We ran HSE06 hybrid DFT on Li1 Se2 Tl1 Zn1(0 1 0) surface (C2/m, #12) (film thickness 8.3 Å) and found that its theoretical smallest valence-to-conduction band gap at the same k-point is 2.748 eV. When Ba5 Sb4 (Cmce, #64) is calculated with HSE06 hybrid DFT, the theoretical smallest valence-to-conduction band gap at the same k-point is 1.179 eV. We ran HSE06+D3 on In2 Se1 Te1 (Cm, #8) and found that its theoretical smallest valence-to-conduction band gap at the same k-point is 1.633 eV and its harmonic mean of the directional hole effective masses is 0.251 mₑ. When Rb2HgGeSe4 (I-4) is calculated with N12-SX, the theoretical smallest valence-to-conduction band gap at the same k-point is 1.910 eV.